Simulation summary

cubic GaP (F-43m, No. 216), Ga-site Ni at the 90° P-core Shockley partial, Burgers vector 1/6⟨112⟩, line along ⟨110⟩, glide plane (111), core structure: glide set, with the double-period reconstruction, one defect per 15.4 Å of line | r2SCAN | shortest interatomic distance to Ni at the core in charge state -2 2.18 Å | Löwdin charge on Ni at the dislocation core in charge state -2 0.62 e | Hirshfeld-projected atomic moment of nickel at the dislocation core for defect charge -2 0.63 μ_B | distance from the dislocation core center to the most stable site, q = -2 0.8 Å | Voronoi excess volume, before segregation, of its most favourable core site at charge -2 4.0 %